DFT results

HSE06+D3 gives Cs2AgF4 (Cmce) a local spin moment on Ag of 0.61 μB.